Computed values

formula, case, functional, remark, X-ray absorption cross-section σ at O K-edge peak 1 of 2 [Mb], O K-edge XAS peak cross-section (peak 2 of 2) [Mb]
underdense amorphous InGaZnO4 of density 5.53 g/cm³, "O atom (neighbours Zn at 1.98 Å (which has 4 O), Zn at 2.00 Å (4 O), In at 2.16 Å (5 O), In at 2.20 Å (6 O)), defect-free, quenched sample 7, 1 eV broadening, energy scale calibrated to ZnO's measured peak", r²SCAN with half a core hole, not checked against measurements; a learned potential made the glass, 1.01, 1.32